Computed values

| compound | theory | remark | E_seg relative to the most stable bulk Ru site (negative = bound) [eV] |
|---|---|---|---|
| Ta diffusion along the Σ7 (21-30)[0001] symmetric tilt grain boundary in hcp Ru | RPBE | the same calculation in r2SCAN missed its lab check | -0.97 |